Simulation summary

[WC] La4Se3S (Pm-3m), on the lattice of Lu4Se3S: electronic DOS in a window of about ±0.2 eV centered on the Fermi energy = 0.441 states/eV per atom
[LDA] ε-FeSi-type NiSi, +1.6% biaxial strain parallel to (001): electronic DOS in a window of about ±0.2 eV centered on the Fermi energy = 0.331 states/eV per atom, E_strained − E_unstrained = 1.907 meV per atom, average in-plane normal stress (+ tensile, − compressive) = 1.651 GPa
[PBEsol] MnVS4 (Cmmm): electronic DOS in a window of about ±0.2 eV centered on the Fermi energy = 0.732 states/eV per atom, spin polarization around the Fermi energy = -17.77 %, max. atomic spin moment ms = 1.604 μB
[WC] Pt5InP (P4/mmm), -1% biaxial strain parallel to (110): electronic DOS in a window of about ±0.2 eV centered on the Fermi energy = 0.185 states/eV per atom
[LAK] simple cubic Sn (remark: doubtful): electronic DOS in a window of about ±0.2 eV centered on the Fermi energy = 0.603 states/eV per atom, mean magnitude of the group velocity on the Fermi surface = 12.94 10⁵ m/s
[vdW-DF-cx] Cu2AsF (P-4m2): electronic DOS in a window of about ±0.2 eV centered on the Fermi energy = 0.242 states/eV per atom, mean magnitude of the group velocity on the Fermi surface = 6.858 10⁵ m/s, C11 = 78.55 GPa, C12 = 47.86 GPa, C13 = 83.26 GPa, C33 = 200.6 GPa
[LDA] ZrVN2 (P-3m1), under biaxial strain of -4.5% in the (0001) plane, other dimensions fixed: electronic DOS in a window of about ±0.2 eV centered on the Fermi energy = 0.574 states/eV per atom, mean magnitude of the group velocity on the Fermi surface = 3.733 10⁵ m/s
[PBE+rVV10L] NiAs-type NiSe, +2% biaxial strain parallel to (0001): electronic DOS in a window of about ±0.2 eV centered on the Fermi energy = 0.686 states/eV per atom